Relaxed structures from a DFT study of PH3 adsorbed on bare IrO2(110)

They can include metastable forms and reference structures, such as a clean host or a free molecule. Learned potentials proposed many of the starting structures, and made any amorphous part.

A slab (H3Ir36O72P), relaxed in RPBE with the first 36 atoms held:
112
Lattice="11.5876 0 0 -4.448 10.6999 0 0 0 26.4394" pbc="T T F"
O 0 0 5.085
O 8.915 1.784 5.085
O 6.243 3.566 5.085
O 3.569 5.35 5.085
O 0.897 7.134 5.085
O -1.776 8.916 5.085
O 2.438 0.76 6.315
Ir 4.457 0.892 6.315
Ir 10.251 0.892 6.315
O 6.477 1.023 6.315
O -0.234 2.543 6.315
Ir 1.785 2.675 6.315
Ir 7.579 2.675 6.315
O 3.804 2.807 6.315
O 8.681 4.327 6.315
Ir -0.888 4.458 6.315
Ir 4.905 4.458 6.315
O 1.132 4.589 6.315
O 6.008 6.109 6.315
Ir 2.233 6.242 6.315
Ir 8.027 6.242 6.315
O -1.542 6.373 6.315
O 3.335 7.893 6.315
Ir -0.439 8.024 6.315
Ir 5.355 8.024 6.315
O 7.373 8.157 6.315
O 0.663 9.677 6.315
Ir -3.112 9.808 6.315
Ir 2.683 9.808 6.315
O 4.701 9.939 6.315
O 0 0 7.544
O 8.915 1.784 7.544
O 6.243 3.566 7.544
O 3.569 5.35 7.544
O 0.897 7.134 7.544
O -1.776 8.916 7.544
O 4.338 0.713 8.294
O 1.67 2.492 8.279
O -1.013 4.281 8.275
O 7.907 6.061 8.278
O 5.238 7.841 8.274
O 2.558 9.632 8.279
O 6.858 1.607 9.48
Ir 3.1 1.734 9.53
Ir 8.882 1.735 9.537
O 4.196 3.383 9.48
Ir 0.414 3.523 9.502
Ir 6.211 3.519 9.541
O 1.518 5.173 9.459
Ir 3.538 5.301 9.537
Ir 9.329 5.306 9.514
O -1.158 6.959 9.468
Ir 0.858 7.089 9.526
Ir 6.664 7.085 9.514
O 7.767 8.735 9.468
Ir 3.991 8.868 9.502
O 5.092 10.521 9.459
Ir 7.114 10.647 9.526
Ir 1.308 10.661 9.53
O 1.989 0.083 9.598
O -0.686 1.865 9.595
O 8.229 3.651 9.599
O 5.557 5.433 9.598
O 2.883 7.216 9.595
Ir -1.806 8.87 9.551
O 0.21 9.002 9.598
O 1.83 2.767 10.733
O -0.843 4.537 10.748
O 5.41 8.096 10.748
O 2.75 9.885 10.733
O 4.441 0.868 10.823
O 8.087 6.331 10.762
O 8.847 1.698 11.532
O 6.183 3.477 11.539
O 3.517 5.254 11.532
O 0.822 6.992 11.526
O 7.038 10.576 11.526
O -1.844 8.814 11.571
O 2.302 0.709 12.733
Ir 1.691 2.612 12.668
Ir -0.968 4.372 12.704
Ir 7.965 6.149 12.728
Ir 5.306 7.917 12.704
O 0.668 9.531 12.732
Ir 2.66 9.697 12.669
Ir 10.168 0.81 12.793
O 6.447 0.901 12.842
O -0.308 2.473 12.793
Ir 7.516 2.587 12.795
O 3.702 2.732 12.842
O 8.615 4.246 12.821
Ir 4.849 4.367 12.795
O 5.959 6.018 12.821
Ir 2.19 6.134 12.793
O 3.299 7.798 12.793
Ir -0.44 7.886 12.774
Ir -3.24 9.754 12.774
Ir 4.387 0.786 12.89
O 1.05 4.5 12.871
O -1.604 6.273 12.92
O 7.305 8.06 12.919
O 4.649 9.83 12.871
O 8.863 1.719 13.975
O 6.167 3.454 13.985
O 3.53 5.278 13.975
O 0.884 7.056 13.977
O 7.073 10.657 13.977
O -1.677 9.061 14.19
H 4.779 1.372 14.323
P -0.83 10.332 14.693
H 2.744 0.351 15.542
H 0.166 9.803 15.546
